formula & case & theory & remark & binding energy (positive if bound) relative to 3 separate atoms of interstitial H 7.0 Å into the 4H-SiC (Fermi level at the VBM of 4H-SiC) [eV] \\
\hline
a Si vacancy with added 3 H near the interface of SiO2 on the polar faces of 4H-SiC & 3.2 Å into the 4H-SiC from interface 1, the Si face, (0001), of 4H-SiC against SiO2 & DFT (r2SCAN) & one site in one model; the defect moves or rebonds away from this site; not checked against measurements & 5.99 \\